Calculated properties

hexagonal LuIr (P63/mmc), +2.4% axial strain in the [0001] direction | r²SCAN | average Poisson strain: -1.267 %
rhombohedral MgZn4Se2Te3 (R3m), -2% axial strain in the [1-100] direction | HSE06 | average Poisson strain: 0.577 %
rhombohedral Zr2VAl3 (R-3m), +1.2% axial strain in the [0001] direction | r²SCAN | average Poisson strain: -0.243 %
tetragonal MoFe3Si2 (P4/mmm), +0.8% axial strain in the [001] direction | r²SCAN | average Poisson strain: -0.229 %
trigonal Hg2Zn4S3Se3 (P3m1), +1% axial strain in the [0001] direction | HSE06 | average Poisson strain: -0.275 %
hexagonal PbAt2 (P63mc), +2.4% axial strain in the [11-20] direction | r2SCAN+rVV10 | average Poisson strain: -0.781 %
tetragonal Hf2MnRh (P4/mmm), +0.8% axial strain in the [110] direction | r²SCAN | average Poisson strain: -0.245 %
rhombohedral InAl4AsSb4 (R3m), +1.5% axial strain in the [11-20] direction | r²SCAN | average Poisson strain: -0.373 %
HgBe4S5 (I-4m2), -1% uniaxial strain along [110] | r²SCAN | average Poisson strain: 0.308 %
tetragonal Zn2STe (P-4m2), +1.6% axial strain in the [001] direction | r²SCAN | average Poisson strain: -0.546 %
4H-metallic silver, +2.4% axial strain in the [11-20] direction | r²SCAN | average Poisson strain: -0.813 %
RuAl2 (I4/mmm), -0.75% uniaxial strain along [110] | r²SCAN | average Poisson strain: 0.180 %
Li5PS (P4/mmm), +1.6% uniaxial strain along [001] | r²SCAN | average Poisson strain: -0.371 %
hexagonal LuAuGe (P63mc), -2% axial strain in the [1-100] direction | PBEsol | average Poisson strain: 0.761 %
LaRh2Zn3 (P6/mmm), +2% uniaxial strain along [1-100] | r²SCAN | average Poisson strain: -0.689 %
rhombohedral TeO3 (tellurium(VI) oxide) (R-3c), +3% axial strain in the [0001] direction | r²SCAN | average Poisson strain: -1.253 %
β-cristobalite SiO2 (I-42d), +2% uniaxial strain along [110] | r²SCAN | average Poisson strain: 0.049 %
Ti (P6/mmm), +2.4% uniaxial strain along [1-100] | r²SCAN | average Poisson strain: -0.557 %
Cs2PtF4Cl2 (I4/mmm), +2% uniaxial strain along [001] | r²SCAN | average Poisson strain: -0.241 %
rhombohedral SnGe4SSe4 (R3m), -1% axial strain in the [0001] direction | r²SCAN | average Poisson strain: 0.192 %
rhombohedral Ba3Lu4O9 (R3), -0.75% axial strain in the [1-100] direction | r²SCAN | average Poisson strain: 0.222 %
tetragonal CoSn2 (cobalt distannide) (I4/mcm), +3% axial strain in the [110] direction | r²SCAN | average Poisson strain: -0.645 %